First-principles data

Calculations on SiH2Cl2 adsorbed on bare TaC(100) (coverage 0.78 per nm², intact) with vdW-DF2 (remark: at best metastable, as a reacted form is lower in r2SCAN+rVV10) yield a d_min(Cl_ads-Ta_surf) of 2.63 Å.